hybrid DFT (HSE06) gives O_i point defect near the interface of a-HfO2 on a-InGa3Zn2O8 (1.1 Å into the amorphous InGa3Zn2O8 from interface 1, bonded to 1 Hf + 1 O at charge +2, bonded to 1 Ga + 1 Hf + 1 In at charge -2, Fermi level at the VBM of amorphous InGa3Zn2O8, against O2 molecules) (remark: one site in one model; not checked against measurements) a ΔHf (q = +2) of -1.84 eV, a ΔHf (q = +1) of -0.49 eV and a ΔHf (q = 0) of 0.92 eV. r2SCAN+rVV10 predicts that the etch step *TiF2 + HF(g) → *TiF2-F + H (on 1 F) (HF splitting its H-F bond; once the site has reacted with 2 HF) on adsorbate-free anatase TiO2(001) (1.28 nm² surface cell) (remark: not checked against measurements; a barrierless path may exist; a higher saddle may lie on the way; a lower path may exist; other bonds change too; the product isn't quite the equation's; the saddle may be that of another motion; the surface is metastable, as it has a lower form) has a reverse activation barrier, Ea,rev of 1.40 eV.